Calculated properties

CuFeBr4 (Cmmm)
functional: PBEsol
net magnetization: 0.72 μ_B/atom

CoNiZnSn (P4mm), -2.4% biaxial strain in the (001) plane
functional: PBE
calculated VBM–CBM gap: 0.00 eV

WMoP2Br2 (P-6m2)
functional: SevenNet-l3i5 (machine-learned potential)
remark: doubtful: it includes the strain energy of another functional's geometry
formation energy: 0.03 eV/atom

potassium cadmium trichloride (Pm-3m)
functional: PBEsol+D3
cell volume per atom: 26.8 Å3/atom